{"compound": "Ba2BiRhO6", "space_group": "Fm-3m", "method": "r2SCAN", "unscreened plasma frequency [eV]": 1.60, "rms electron group velocity at E_F [×10⁵ m/s]": 1.73, "λ × ρ_0 [×10⁻¹⁶ Ω m²]": 44.8, "spin polarization P of the electric current [%]": -4}
{"compound": "B2Ru3Y", "space_group": "P6/mmm", "method": "r2SCAN", "unscreened plasma frequency [eV]": 4.46, "rms electron group velocity at E_F [×10⁵ m/s]": 4.12, "λ × ρ_0 [×10⁻¹⁶ Ω m²]": 11.3, "lowest Drude plasma frequency [eV]": 3.90, "plasma frequency along the direction where it is highest [eV]": 5.41, "product of resistivity and electron mean free path along the most favourable axis [×10⁻¹⁶ Ω m²]": 8.79}
{"compound": "Bi2Pd8Sb", "space_group": "Immm", "method": "r2SCAN", "unscreened plasma frequency [eV]": 4.44, "rms electron group velocity at E_F [×10⁵ m/s]": 5.65, "λ × ρ_0 [×10⁻¹⁶ Ω m²]": 15.5, "lowest Drude plasma frequency [eV]": 3.68, "plasma frequency along the direction where it is highest [eV]": 5.45, "product of resistivity and electron mean free path along the most favourable axis [×10⁻¹⁶ Ω m²]": 11.2}
{"compound": "CaGa2Pt2Y", "space_group": "P-3m1", "method": "r2SCAN", "unscreened plasma frequency [eV]": 5.38, "rms electron group velocity at E_F [×10⁵ m/s]": 6.54, "λ × ρ_0 [×10⁻¹⁶ Ω m²]": 12.1, "lowest Drude plasma frequency [eV]": 3.71, "plasma frequency along the direction where it is highest [eV]": 6.05, "product of resistivity and electron mean free path along the most favourable axis [×10⁻¹⁶ Ω m²]": 10.1}
{"compound": "Ti3Te", "space_group": "Pm-3m", "method": "r2SCAN", "unscreened plasma frequency [eV]": 2.91, "rms electron group velocity at E_F [×10⁵ m/s]": 2.56, "λ × ρ_0 [×10⁻¹⁶ Ω m²]": 15.9}
{"compound": "La2Pt2Te", "space_group": "P4/mbm", "method": "r2SCAN+rVV10", "unscreened plasma frequency [eV]": 3.12, "rms electron group velocity at E_F [×10⁵ m/s]": 5.51, "λ × ρ_0 [×10⁻¹⁶ Ω m²]": 29.0, "lowest Drude plasma frequency [eV]": 3.03, "plasma frequency along the direction where it is highest [eV]": 3.17, "product of resistivity and electron mean free path along the most favourable axis [×10⁻¹⁶ Ω m²]": 27.6}
{"compound": "Sc3Fe2Zn", "space_group": "P4/mmm", "method": "r2SCAN", "unscreened plasma frequency [eV]": 4.15, "rms electron group velocity at E_F [×10⁵ m/s]": 4.44, "λ × ρ_0 [×10⁻¹⁶ Ω m²]": 13.9, "lowest Drude plasma frequency [eV]": 3.42, "plasma frequency along the direction where it is highest [eV]": 4.48, "product of resistivity and electron mean free path along the most favourable axis [×10⁻¹⁶ Ω m²]": 11.7}
{"compound": "AgAs2La", "space_group": "Fmm2", "method": "r2SCAN", "unscreened plasma frequency [eV]": 3.06, "rms electron group velocity at E_F [×10⁵ m/s]": 6.92, "λ × ρ_0 [×10⁻¹⁶ Ω m²]": 39.9, "lowest Drude plasma frequency [eV]": 0.69, "plasma frequency along the direction where it is highest [eV]": 4.85, "product of resistivity and electron mean free path along the most favourable axis [×10⁻¹⁶ Ω m²]": 17.2}
{"compound": "Ag3Au12Sn", "space_group": "P4/mmm", "method": "r2SCAN", "unscreened plasma frequency [eV]": 6.58, "rms electron group velocity at E_F [×10⁵ m/s]": 9.68, "λ × ρ_0 [×10⁻¹⁶ Ω m²]": 11.6, "lowest Drude plasma frequency [eV]": 6.40, "plasma frequency along the direction where it is highest [eV]": 6.66, "product of resistivity and electron mean free path along the most favourable axis [×10⁻¹⁶ Ω m²]": 11.4}
{"compound": "Ag2La3Mg5", "space_group": "P4/mbm", "method": "r2SCAN", "unscreened plasma frequency [eV]": 2.33, "rms electron group velocity at E_F [×10⁵ m/s]": 2.95, "λ × ρ_0 [×10⁻¹⁶ Ω m²]": 28.9, "lowest Drude plasma frequency [eV]": 1.42, "plasma frequency along the direction where it is highest [eV]": 3.50, "product of resistivity and electron mean free path along the most favourable axis [×10⁻¹⁶ Ω m²]": 13.7}
{"compound": "MgMn4S6", "space_group": "P-1", "method": "r2SCAN", "unscreened plasma frequency [eV]": 0.47, "rms electron group velocity at E_F [×10⁵ m/s]": 1.31, "λ × ρ_0 [×10⁻¹⁶ Ω m²]": 316, "lowest Drude plasma frequency [eV]": 0.38, "plasma frequency along the direction where it is highest [eV]": 0.60, "product of resistivity and electron mean free path along the most favourable axis [×10⁻¹⁶ Ω m²]": 216}
{"compound": "Ca2Ge5Ni3", "space_group": "Ibam", "method": "r2SCAN", "unscreened plasma frequency [eV]": 3.59, "rms electron group velocity at E_F [×10⁵ m/s]": 4.88, "λ × ρ_0 [×10⁻¹⁶ Ω m²]": 19.8, "lowest Drude plasma frequency [eV]": 3.36, "plasma frequency along the direction where it is highest [eV]": 3.79, "product of resistivity and electron mean free path along the most favourable axis [×10⁻¹⁶ Ω m²]": 18.2}
{"compound": "As2CrNiSr", "space_group": "I-4m2", "method": "r2SCAN", "unscreened plasma frequency [eV]": 2.74, "rms electron group velocity at E_F [×10⁵ m/s]": 4.89, "λ × ρ_0 [×10⁻¹⁶ Ω m²]": 33.6, "lowest Drude plasma frequency [eV]": 2.60, "plasma frequency along the direction where it is highest [eV]": 3.00, "product of resistivity and electron mean free path along the most favourable axis [×10⁻¹⁶ Ω m²]": 29.2}
{"compound": "V4Mo3Ru", "space_group": "Pmmm", "method": "r2SCAN", "unscreened plasma frequency [eV]": 5.86, "rms electron group velocity at E_F [×10⁵ m/s]": 6.06, "λ × ρ_0 [×10⁻¹⁶ Ω m²]": 9.60, "lowest Drude plasma frequency [eV]": 5.36, "plasma frequency along the direction where it is highest [eV]": 6.22, "product of resistivity and electron mean free path along the most favourable axis [×10⁻¹⁶ Ω m²]": 8.48}
{"compound": "Fe2V13", "space_group": "P-1", "method": "r2SCAN", "unscreened plasma frequency [eV]": 4.27, "rms electron group velocity at E_F [×10⁵ m/s]": 3.05, "λ × ρ_0 [×10⁻¹⁶ Ω m²]": 9.56, "lowest Drude plasma frequency [eV]": 3.98, "plasma frequency along the direction where it is highest [eV]": 4.62, "product of resistivity and electron mean free path along the most favourable axis [×10⁻¹⁶ Ω m²]": 8.43}
{"compound": "antiperovskite AlCSc3", "space_group": "Pm-3m", "method": "r2SCAN", "unscreened plasma frequency [eV]": 0.88, "rms electron group velocity at E_F [×10⁵ m/s]": 2.45, "λ × ρ_0 [×10⁻¹⁶ Ω m²]": 163}
{"compound": "B2CuMg2Pt5", "space_group": "P4/mbm", "method": "r2SCAN", "unscreened plasma frequency [eV]": 4.03, "rms electron group velocity at E_F [×10⁵ m/s]": 7.06, "λ × ρ_0 [×10⁻¹⁶ Ω m²]": 22.4, "lowest Drude plasma frequency [eV]": 2.52, "plasma frequency along the direction where it is highest [eV]": 6.00, "product of resistivity and electron mean free path along the most favourable axis [×10⁻¹⁶ Ω m²]": 10.9}
{"compound": "As2Ni7Sb2Ti", "space_group": "I4/mmm", "method": "r2SCAN", "unscreened plasma frequency [eV]": 4.18, "rms electron group velocity at E_F [×10⁵ m/s]": 5.04, "λ × ρ_0 [×10⁻¹⁶ Ω m²]": 16.0, "lowest Drude plasma frequency [eV]": 1.56, "plasma frequency along the direction where it is highest [eV]": 5.00, "product of resistivity and electron mean free path along the most favourable axis [×10⁻¹⁶ Ω m²]": 11.3}
{"compound": "BiAlSbO6", "space_group": "P-31c", "method": "r2SCAN", "unscreened plasma frequency [eV]": 2.56, "rms electron group velocity at E_F [×10⁵ m/s]": 3.55, "λ × ρ_0 [×10⁻¹⁶ Ω m²]": 28.3, "lowest Drude plasma frequency [eV]": 2.33, "plasma frequency along the direction where it is highest [eV]": 2.97, "product of resistivity and electron mean free path along the most favourable axis [×10⁻¹⁶ Ω m²]": 22.4}
{"compound": "FeO6Rh2", "space_group": "P-31m", "method": "r2SCAN+U", "unscreened plasma frequency [eV]": 1.65, "rms electron group velocity at E_F [×10⁵ m/s]": 1.71, "λ × ρ_0 [×10⁻¹⁶ Ω m²]": 32.6, "lowest Drude plasma frequency [eV]": 1.60, "plasma frequency along the direction where it is highest [eV]": 1.75, "product of resistivity and electron mean free path along the most favourable axis [×10⁻¹⁶ Ω m²]": 29.8}
{"compound": "Ga2HfIr", "space_group": "Cmcm", "method": "r2SCAN", "unscreened plasma frequency [eV]": 4.37, "rms electron group velocity at E_F [×10⁵ m/s]": 5.85, "λ × ρ_0 [×10⁻¹⁶ Ω m²]": 16.4, "lowest Drude plasma frequency [eV]": 3.39, "plasma frequency along the direction where it is highest [eV]": 5.28, "product of resistivity and electron mean free path along the most favourable axis [×10⁻¹⁶ Ω m²]": 11.3}
{"compound": "Ga2La4Zn", "space_group": "R-3m", "method": "r2SCAN", "unscreened plasma frequency [eV]": 2.48, "rms electron group velocity at E_F [×10⁵ m/s]": 2.74, "λ × ρ_0 [×10⁻¹⁶ Ω m²]": 23.3, "lowest Drude plasma frequency [eV]": 2.47, "plasma frequency along the direction where it is highest [eV]": 2.50, "product of resistivity and electron mean free path along the most favourable axis [×10⁻¹⁶ Ω m²]": 23.1}
{"compound": "Ca2PdSb2", "space_group": "C2/m", "method": "r2SCAN+rVV10", "unscreened plasma frequency [eV]": 3.00, "rms electron group velocity at E_F [×10⁵ m/s]": 4.21, "λ × ρ_0 [×10⁻¹⁶ Ω m²]": 26.3, "lowest Drude plasma frequency [eV]": 2.04, "plasma frequency along the direction where it is highest [eV]": 4.04, "product of resistivity and electron mean free path along the most favourable axis [×10⁻¹⁶ Ω m²]": 15.3}
{"compound": "AuP2Pd5", "space_group": "Immm", "method": "r2SCAN", "unscreened plasma frequency [eV]": 4.00, "rms electron group velocity at E_F [×10⁵ m/s]": 4.85, "λ × ρ_0 [×10⁻¹⁶ Ω m²]": 16.7, "lowest Drude plasma frequency [eV]": 3.92, "plasma frequency along the direction where it is highest [eV]": 4.13, "product of resistivity and electron mean free path along the most favourable axis [×10⁻¹⁶ Ω m²]": 15.0}
{"compound": "InPdRhZr", "space_group": "F-43m", "method": "r2SCAN", "unscreened plasma frequency [eV]": 4.46, "rms electron group velocity at E_F [×10⁵ m/s]": 4.51, "λ × ρ_0 [×10⁻¹⁶ Ω m²]": 11.6}
{"compound": "HfMg2Sc", "space_group": "P4mm", "method": "r2SCAN", "unscreened plasma frequency [eV]": 3.39, "rms electron group velocity at E_F [×10⁵ m/s]": 5.29, "λ × ρ_0 [×10⁻¹⁶ Ω m²]": 24.3, "lowest Drude plasma frequency [eV]": 1.87, "plasma frequency along the direction where it is highest [eV]": 3.94, "product of resistivity and electron mean free path along the most favourable axis [×10⁻¹⁶ Ω m²]": 18.1}
{"compound": "C2La6NO3", "space_group": "C2/m", "method": "r2SCAN", "unscreened plasma frequency [eV]": 3.05, "rms electron group velocity at E_F [×10⁵ m/s]": 6.10, "λ × ρ_0 [×10⁻¹⁶ Ω m²]": 32.7, "lowest Drude plasma frequency [eV]": 2.91, "plasma frequency along the direction where it is highest [eV]": 3.30, "product of resistivity and electron mean free path along the most favourable axis [×10⁻¹⁶ Ω m²]": 28.8}
{"compound": "CoNiSi", "space_group": "Pnma", "method": "r2SCAN", "unscreened plasma frequency [eV]": 3.65, "rms electron group velocity at E_F [×10⁵ m/s]": 3.07, "λ × ρ_0 [×10⁻¹⁶ Ω m²]": 13.3, "lowest Drude plasma frequency [eV]": 3.42, "plasma frequency along the direction where it is highest [eV]": 3.80, "product of resistivity and electron mean free path along the most favourable axis [×10⁻¹⁶ Ω m²]": 11.1}
{"compound": "Ga3La2SnZn4", "space_group": "P-4m2", "method": "r2SCAN", "unscreened plasma frequency [eV]": 3.93, "rms electron group velocity at E_F [×10⁵ m/s]": 6.76, "λ × ρ_0 [×10⁻¹⁶ Ω m²]": 23.9, "lowest Drude plasma frequency [eV]": 2.83, "plasma frequency along the direction where it is highest [eV]": 4.37, "product of resistivity and electron mean free path along the most favourable axis [×10⁻¹⁶ Ω m²]": 20.7}
{"compound": "C3Co3Nb2V4", "space_group": "C2/c", "method": "r2SCAN", "unscreened plasma frequency [eV]": 2.32, "rms electron group velocity at E_F [×10⁵ m/s]": 2.03, "λ × ρ_0 [×10⁻¹⁶ Ω m²]": 20.1, "lowest Drude plasma frequency [eV]": 2.00, "plasma frequency along the direction where it is highest [eV]": 2.62, "product of resistivity and electron mean free path along the most favourable axis [×10⁻¹⁶ Ω m²]": 16.5}
{"compound": "Ag4MgSr2Zn3", "space_group": "P-4m2", "method": "r2SCAN", "unscreened plasma frequency [eV]": 5.35, "rms electron group velocity at E_F [×10⁵ m/s]": 7.43, "λ × ρ_0 [×10⁻¹⁶ Ω m²]": 14.0, "lowest Drude plasma frequency [eV]": 5.07, "plasma frequency along the direction where it is highest [eV]": 5.49, "product of resistivity and electron mean free path along the most favourable axis [×10⁻¹⁶ Ω m²]": 12.8}
{"compound": "MgNi6P4", "space_group": "P-6m2", "method": "r2SCAN", "unscreened plasma frequency [eV]": 3.38, "rms electron group velocity at E_F [×10⁵ m/s]": 3.26, "λ × ρ_0 [×10⁻¹⁶ Ω m²]": 15.1, "lowest Drude plasma frequency [eV]": 2.97, "plasma frequency along the direction where it is highest [eV]": 4.07, "product of resistivity and electron mean free path along the most favourable axis [×10⁻¹⁶ Ω m²]": 11.4}